Computed values

Pd2La2O5 (space group P42/m, #84) by r2SCAN => specific heat at 300 K 0.327 J/(g K)
Nb2P4O15 (space group P21), holes by HSE06 + spin-orbit coupling (remark: The holes are so heavy that they may hop rather than move in bands, which the calculation assumes) => Seebeck coefficient at 600 K (doping 1e+18 per cm³) 809 μV/K, Seebeck coefficient at 600 K (doping 1e+19 per cm³) 611 μV/K, Seebeck coefficient at 600 K (doping 1e+20 per cm³) 412 μV/K, Seebeck coefficient at 600 K (doping 1e+21 per cm³) 215 μV/K
Ca3N2 (space group C2/m, #12) by r2SCAN => electronic permittivity 5.62, ionic permittivity 14.0, refractive index 2.37, birefringence 0.085, reflectance below the gap 0.165, electronic polarisability 12.4 Å³ per formula unit
Ga2S3 (space group R-3m, #166) by HSE06 + spin-orbit coupling => undoped carriers of each sign (600 K) 8.9e+15 per cm³, undoped carriers of each sign (900 K) 4.4e+17 per cm³
NbTaLi2O6 (space group P4mm, #99) by r2SCAN => spontaneous polarisation 36.3 μC/cm², switching barrier upper bound 42.9 meV/atom, polar well depth upper bound 42.9 meV/atom, ideal switching field upper bound 26.2 MV/cm, non-polar reference's energy above the crystal 42.9 meV/atom
GeSb2Te4 (space group Pbam, #55) by r2SCAN + spin-orbit coupling (remark: The undoped crystal's own electrons and holes change the coefficient by 10 μV/K or more up to 10¹⁸ per cm³ at 300 K, up to 10²⁰ at 600 K and up to 10²⁰ at 900 K, and the second set's often at heavier doping and lower temperature too. Those values, of which some even have their sign reversed, hang on the gap, and on giving electrons and holes the same relaxation time. r2SCAN usually makes a gap too narrow. HSE06 gives these bands a gap of 0.38 eV) => undoped Seebeck coefficient (a, 300 K) 136 μV/K, undoped Seebeck coefficient (a, 600 K) 92 μV/K, undoped Seebeck coefficient (a, 900 K) 77 μV/K, undoped Seebeck coefficient (b, 300 K) -416 μV/K, undoped Seebeck coefficient (b, 600 K) -247 μV/K, undoped Seebeck coefficient (b, 900 K) -167 μV/K
SrYO4B (space group Pnma, #62), at 300 K by r2SCAN => frequency below which heat is carried in 100 nm grains (50%) 82 cm-1, frequency below which heat is carried in 100 nm grains (90%) 244 cm-1
russellite WBi2O6 by r2SCAN (remark: signs depend on the cell's orientation) => ions' part of the Pockels coefficient (r13) -8.86 pm/V, ions' part of the Pockels coefficient (r51) -8.38 pm/V, ions' part of the Pockels coefficient (r33) -7.74 pm/V, ions' part of the Pockels coefficient (r42) -4.77 pm/V, ions' part of the Pockels coefficient (r23) -4.15 pm/V
ordered MgSe0.5S0.5 (space group I-42d, #122) by r2SCAN => isochoric specific heat at 298 K 0.560 J/(g K)
Sc2Ba3S6 (space group I4/mmm, #139), p-type transport by HSE06 + spin-orbit coupling => Seebeck coefficient at 900 K (doping 1e+18 per cm³) 601 μV/K, Seebeck coefficient at 900 K (doping 1e+19 per cm³) 403 μV/K, Seebeck coefficient at 900 K (doping 1e+20 per cm³) 213 μV/K, Seebeck coefficient at 900 K (doping 1e+21 per cm³) 85 μV/K
BaHfP2O8 (space group P-3m1, #164), p-type transport by r2SCAN + spin-orbit coupling (remark: The holes are so heavy that they may hop rather than move in bands, which the calculation assumes) => Seebeck coefficient at 300 K (doping 1e+18 per cm³) 809 μV/K, Seebeck coefficient at 300 K (doping 1e+19 per cm³) 611 μV/K, Seebeck coefficient at 300 K (doping 1e+20 per cm³) 413 μV/K, Seebeck coefficient at 300 K (doping 1e+21 per cm³) 215 μV/K
Sn3BaTe4 (space group Cmmm, #65), p-type transport by r2SCAN + spin-orbit coupling (remark: The undoped crystal's own electrons and holes change the coefficient by 10 μV/K or more up to 10¹⁸ per cm³ at 600 K and up to 10¹⁹ at 900 K, and the second set's often at heavier doping and lower temperature too. Those values, of which some even have their sign reversed, hang on the gap, and on giving electrons and holes the same relaxation time. r2SCAN usually makes a gap too narrow. HSE06 gives these bands a gap of 0.41 eV) => highest power factor over relaxation time (with a coefficient of at least 100 microvolt per K, 300 K) 18 ×10¹⁰ W/(m K² s)
spinel In5AgS8 by HSE06 + spin-orbit coupling => undoped carriers of each sign (600 K) 8.1e+15 per cm³, undoped carriers of each sign (900 K) 3e+17 per cm³
Bi2YLi3 (space group P-3m1, #164), p-type transport by HSE06 + spin-orbit coupling => Seebeck coefficient at 300 K (doping 1e+18 per cm³) -18 μV/K, Seebeck coefficient at 300 K (doping 1e+19 per cm³) -17 μV/K, Seebeck coefficient at 300 K (doping 1e+20 per cm³) -3 μV/K, Seebeck coefficient at 300 K (doping 1e+21 per cm³) 14 μV/K
Au2BaGeS4 (space group I222, #23) by r2SCAN and r2SCAN+rVV10 => electronic permittivity 6.25, ionic permittivity 5.36, refractive index 2.50, birefringence 0.251, reflectance below the gap 0.184, electronic polarisability 30.0 Å³ per formula unit
defect spinel Ti3Zn2O8 by r2SCAN => strongest infrared line 525 cm-1, strongest infrared line's intensity 3833 km/mol, total infrared intensity 15694 km/mol, highest polar longitudinal frequency 790 cm-1
MgSr3Ge2 (space group Ibam, #72) by r2SCAN => rms displacement at 298 K (Sr, a) 0.124 Å, rms displacement at 298 K (Sr, b) 0.127 Å, rms displacement at 298 K (Sr, c) 0.130 Å, rms displacement at 298 K (Mg, a) 0.122 Å, rms displacement at 298 K (Mg, b) 0.110 Å, rms displacement at 298 K (Mg, c) 0.119 Å
AlBa3As3 (space group Cmce, #64) by r2SCAN+rVV10 and r2SCAN => electron Frohlich coupling 1.51, electron polaron binding 31 meV, electron polaron mass 0.90 m_e, mean longitudinal polar phonon 20 meV
Fe3Co4Al (space group P4/mmm) by r2SCAN => thermal pressure at 300 K (a) 5.0 MPa/K, thermal pressure at 300 K (b) 5.0 MPa/K, thermal pressure at 300 K (c) 5.0 MPa/K
FeBiSbO6 (space group P312, #149) by r2SCAN+U => mean phonon frequency 333 cm-1, Debye temperature of the mean phonon frequency 638 K, widest phonon gap 16 cm-1, zero point energy 61.9 meV/atom, isochoric specific heat at 298 K 0.367 J/(g K)
Al3O3N (space group Pnma, #62), p-type transport by HSE06 + spin-orbit coupling => Seebeck coefficient at 600 K (doping 1e+18 per cm³) 711 μV/K, Seebeck coefficient at 600 K (doping 1e+19 per cm³) 513 μV/K, Seebeck coefficient at 600 K (doping 1e+20 per cm³) 317 μV/K, Seebeck coefficient at 600 K (doping 1e+21 per cm³) 138 μV/K
CrN2 (space group P-6m2, #187), at 600 K by r2SCAN => cubic forces at classical thermal displacements percent of harmonic 14, four phonon percent of heat carrying phonons scattering 3, tunnelling percent of conductivity 0.00
LiNbO3-type ScFeO3, at 300 K by r2SCAN+U => lattice thermal conductivity 12 W/(m K), isotopically pure lattice thermal conductivity 12 W/(m K), lattice thermal conductivity in 100 nm grains 7.6 W/(m K), lattice thermal diffusivity 4.2 mm²/s, isochoric heat capacity 2.93 MJ/(m³ K), heat capacity weighted anharmonic linewidth percent of frequency 1.8
Rb4CaBr6 (space group R-3c) by r2SCAN+rVV10 => rms displacement at 298 K (Rb, c) 0.162 Å, rms displacement at 298 K (Rb, perpendicular to c) 0.177 Å, rms displacement at 298 K (Ca, c) 0.125 Å, rms displacement at 298 K (Ca, perpendicular to c) 0.133 Å, rms displacement at 298 K (Br, c) 0.154 Å, rms displacement at 298 K (Br, perpendicular to c) 0.161 Å